Compound	Space group	Method	Hole mass 3° off the c-axis [m0]	b-axis hole effective mass [m0]	Effective mass of holes at 3° to the bc-plane normal [m0]
BaZnAs₂O₇	#14	r2SCAN	7.6	15	24